Simulation summary

We ran DFT-PBEsol on N$_{O}$ (next to 3 Mg and 2 Zn) in ordered Mg$_{0.5}$Zn$_{0.5}$O [P-6m2, #187] (12.5% N-doped) (remark: doubtful: the moment doesn't fit the electron count, so bands are partly filled on this k-mesh) and found that its net spin moment of the cell is 0.614 μB and its largest spin moment on one atom is 0.210 μB.

When Sn substituting for Sc in calcite-type ScBO3 [R-3c] (25% Sn) is calculated with DFT-PBE, the net spin moment of the cell is 0.920 μB and the largest spin moment on one atom is 0.275 μB.

We ran DFT-PBE on Sn$_{Ga}$ (next to 4 P) in GaInPSb [P3m1, #156] (25% Sn-doped) (remark: doubtful) and found that its net spin moment of the cell is 0.119 μB and its largest spin moment on one atom is 0.032 μB.

We ran LAK on B$_{Si}$ in low cristobalite (silica) (25% B-doped) and found that its net spin moment of the cell is 1 μB and its largest spin moment on one atom is 0.224 μB.

We ran revPBE+D3(BJ) on Cu substituting for Zn (site 1 of 2) in MgCdZn2O4 [Pm] (12.5% Cu) and found that its net spin moment of the cell is 1 μB and its largest spin moment on one atom is 0.797 μB.

We ran LAK on As$_{S}$ (3-fold site) in a sheet of ordered Bi$_{2}$S$_{1.5}$Te$_{1.5}$ (1 out of 6) (remark: doubtful: the moment doesn't fit the electron count, so bands are partly filled on this k-mesh) and found that its net spin moment of the cell is 0.778 μB and its largest spin moment on one atom is 0.082 μB.

When substitutional In on the Sn site in BaSnF4 [P4/nmm] (1 of 4 replaced) is calculated with rev-vdW-DF2, the net spin moment of the cell is 0.998 μB and the largest spin moment on one atom is 0.383 μB.

We ran DFT (r2SCAN) on neutral V$_{Li}$ in orthorhombic Li$_{2}$NiO$_{2}$ (periodic cell with 45 atoms) and found that its net spin moment of the cell is 1 μB and its largest spin moment on one atom is 0.104 μB.

When Pb substituting for Bi in a sheet of GeBi2Te4 (under +1% of biaxial strain in its plane, 1 in 8) is calculated with PW91 (remark: doubtful), the net spin moment of the cell is 0.000 μB and the largest spin moment on one atom is 0.000 μB.

We ran DFT-PBE on a neutral Mg vacancy (site 3 of 3) in Mg5Se2Te3 [C2/m] (40-atom cell) (remark: doubtful) and found that its net spin moment of the cell is 0.381 μB and its largest spin moment on one atom is 0.027 μB.

When neutral In$_{i}$ in In$_{3}$O$_{6}$Sc [R3, #146] (periodic cell with 30 atoms) is calculated with DFT-PBE (remark: doubtful), the net spin moment of the cell is 0.077 μB and the largest spin moment on one atom is 0.016 μB.

We ran PW91 on a neutral Hf vacancy (site 1 of 2) in Hf3ZrO8 [Pmm2] (24-atom cell) and found that its net spin moment of the cell is 4 μB and its largest spin moment on one atom is 0.586 μB.

When a neutral As interstitial in Ga3AlAs4 [P1] (32-atom cell) is calculated with PBE+D4 (remark: doubtful: the moment doesn't fit the electron count, so bands are partly filled on this k-mesh), the net spin moment of the cell is 0.893 μB and the largest spin moment on one atom is 0.343 μB.

When In$_{Ti}$ (site 1 of 2) in HfO$_{8}$Ti$_{2}$Zr [Pmm2, #25] (1 out of 4) is calculated with DFT-PBE, the net spin moment of the cell is 1 μB and the largest spin moment on one atom is 0.451 μB.

We ran DFT (LDA) on Sb$_{S}$ in a sheet of gallium(II) sulfide (GaS) (1 out of 18) (remark: doubtful) and found that its net spin moment of the cell is 0.000 μB and its largest spin moment on one atom is 0.000 μB.

We ran DFT-PBEsol on Sn substituting for In (site 1 of 2) in In2AlGaS6 [R3] (1 in 6) (remark: doubtful) and found that its net spin moment of the cell is 0.250 μB and its largest spin moment on one atom is 0.047 μB.

We ran DFT-PBEsol on Al$_{Ge}$ (site 2 of 2) in a sheet of AsGeSe (1 out of 8) (remark: doubtful: the moment doesn't fit the electron count, so bands are partly filled on this k-mesh) and found that its net spin moment of the cell is 0.546 μB and its largest spin moment on one atom is 0.033 μB.

When neutral V$_{Zn}$ in zinc germanium nitride (ZnGeN$_{2}$) [R3m, #160] (periodic cell with 28 atoms) is calculated with DFT-PBE (remark: doubtful: the moment doesn't fit the electron count, so bands are partly filled on this k-mesh), the net spin moment of the cell is 1.633 μB and the largest spin moment on one atom is 0.269 μB.

When a neutral Br vacancy in K2ClBr [R-3m] (28-atom cell) is calculated with DFT-PBEsol, the net spin moment of the cell is 1.003 μB and the largest spin moment on one atom is 0.009 μB.

We ran WC on Bi$_{Sn}$ (site 1 of 3) in ordered Sn$_{0.5}$Si$_{0.5}$C [P3m1, #156] (1 out of 9) (remark: doubtful) and found that its net spin moment of the cell is 0.057 μB and its largest spin moment on one atom is 0.017 μB.

When P$_{Se}$ (site 1 of 3) in Ga$_{3}$InSSe$_{3}$ [P3m1, #156] (1 out of 12) is calculated with DFT (LDA) (remark: doubtful: the moment doesn't fit the electron count, so bands are partly filled on this k-mesh), the net spin moment of the cell is 0.556 μB and the largest spin moment on one atom is 0.058 μB.

When neutral V$_{Al}$ (site 1 of 2) in zinc aluminum selenide (ZnAl$_{2}$Se$_{4}$) [I-4, #82] (periodic cell with 35 atoms) is calculated with r2SCAN+D4, the net spin moment of the cell is 1 μB and the largest spin moment on one atom is 0.243 μB.

When a neutral Zn vacancy in ZnCr2Se4 [Fd-3m] (28-atom cell) is calculated with DFT (r2SCAN) (remark: doubtful: the moment doesn't fit the electron count, so bands are partly filled on this k-mesh), the net spin moment of the cell is 22.12 μB and the largest spin moment on one atom is 3.130 μB.

When Br$_{S}$ in MoSSe [P-3m1, #164] (1 out of 8) is calculated with DFT (LDA) (remark: doubtful), the net spin moment of the cell is 0.000 μB and the largest spin moment on one atom is 0.000 μB.